At the rev-vdW-DF2//r2SCAN+rVV10 level, the reaction O-H* + SiH2Cl2 → O-SiH2Cl* + HCl on amorphous Al2O3 with 7.2 OH per nm² (1.11 nm² cell) (remark: r2SCAN+rVV10 missed its lab check on barriers; a lower path may exist; an adduct forms first, over the path's highest saddle; one patch of a glass that a learned potential made; the saddle covers only part of the step; the slab has a lower form) shows a transition-state energy of an earlier step on adsorption (relative to the separated reactants) of -0.30 eV.